Calculations on CuI adsorbed on Al/Cu-terminated θ-CuAl2(101) with detailed balance with unit sticking on rev-vdW-DF2 (remark: this method missed its lab check on binding energies) yield a log10 of the desorption rate constant in s⁻¹ (200 °C) of -18.4, a log10 of the desorption rate constant in s⁻¹ (300 °C) of -12.5 and a log10 of the desorption rate constant in s⁻¹ (400 °C) of -8.3.